Simulation summary

Crystal; Symmetry; Case; Method; Remark; Shortest interatomic distance from He in the bulk crystal (charge state 0) [angstrom]; Löwdin atomic charge on He in the bulk (q = 0) [e]; Relaxation volume Ω_rel in the bulk for charge state 0 [Å^3]
Si; Fd-3m, no. 227; interstitial He at the Lomer edge dislocation, Burgers vector 1/2⟨110⟩, line along ⟨110⟩, glide plane (001), core structure: 5/7 ring, one defect per 15.4 Å of line; r2SCAN; the crystal between the cell's cores is strongly sheared; 2.40; 0.06; 4.4